r2SCAN run on MnPd6As (space group P4/mmm) finished: elastic constant (C11) = 199 GPa, elastic constant (C12) = 156 GPa, elastic constant (C13) = 148 GPa, elastic constant (C33) = 202 GPa, elastic constant (C44) = 62.9 GPa, elastic constant (C66) = 69.0 GPa
r2SCAN run on SrPdAs (space group P6_3/mmc) finished: interband ε2 (0.5 eV) = 1.0, interband ε2 (0.75 eV) = 5.7, interband ε2 (1 eV) = 23, interband ε2 (1.25 eV) = 4.5, interband ε2 (1.5 eV) = 2.0, interband ε2 (2 eV) = 11
r2SCAN run on AcAlOsO6 (space group P312) finished: magnetic moment = 0.0 μB/atom
r2SCAN run on YFePd6 (space group P4/mmm) finished: permittivity at 633 nm (ε1) = 2.9, permittivity at 633 nm (ε2) = 18
r2SCAN run on Ca2Ir2GaAl3 (space group Cm) finished: bulk modulus = 63 GPa
r2SCAN run on Pt5AgSi (space group P4/mmm) finished: shear modulus = 61.6 GPa, Young's modulus = 169 GPa, Poisson ratio = 0.37, density = 16.9 g/cm³, hydrostatic bulk modulus = 217 GPa, universal anisotropy index = 0.86
r2SCAN shifted to the HSE06 gap run on Ba6PtTi5O18 (space group P3m1) finished: onset of direct absorption at 1 per μm = 3.75 eV, calculated onset above band gap = 0.21 eV, onset of direct absorption at 10 per μm = 4.32 eV, direct absorption at 589 nm = 0.00 per μm, efficiency of an ideal solar cell 0.5 μm thick by direct absorption = 0.4 %
r2SCAN run on orthorhombic KAlO2 finished: energy above hull = 0.0 meV/atom, cohesive energy = 5.34 eV/atom, density = 2.86 g/cm³
r2SCAN run on La3Ni3Si (space group C2/m) finished: width of hyperbolic range = 0.00 eV, mean interband ε2 from 800 to 2500 nm = 39
r2SCAN run on Nb3V2W2 (space group C2/m) finished: permittivity at 633 nm (ε1) = -2.7, permittivity at 633 nm (ε2) = 26
r2SCAN run on TlAgO2 (space group R-3m) finished: quadrupole coupling size (O) = 1.07 MHz, highest NQR line (O) = 0.320 MHz
r2SCAN+rVV10 run on MnSbSe4 (space group P2/m) finished: electrons per atom (filled shells, Mn 3d) = 5.4, band centre from the Fermi level (filled shells, Mn 3d) = -3.55 eV, electrons per atom (filled shells, Sb 5s) = 1.7, band centre from the Fermi level (filled shells, Sb 5s) = -9.61 eV, electrons per atom (filled shells, Sb 5p) = 2.6, electrons per atom (filled shells, Se 4p) = 4.4